amorphous SiO2 with 4.1 OH per nm², carrying the product of O-H* + RuCp2 → O-Ru(C5H5)* + CpH, reaction Ru(C5H5)* + H2 → RuH* + CpH, in-plane cell area 1.45 nm² by r²SCAN+rVV10 (remark: a structure isn't fully relaxed; one patch of a glass that a learned potential made; the precursor's own reaction is doubtful; the slab has a lower form) → d_TS(H–C) of the bond formed in the reaction 1.10 Å, d_TS(Ru–H) of the bond formed in the reaction 1.58 Å, interatomic H–H distance at the TS for a bond that breaks 3.10 Å, smallest of the 5 scissile ruthenium–carbon bond distances at the transition state 2.12 Å, longest ruthenium–carbon distance in the transition state among the 5 such bonds broken in the reaction 2.52 Å, TS imaginary frequency (lower bound) 257 cm^-1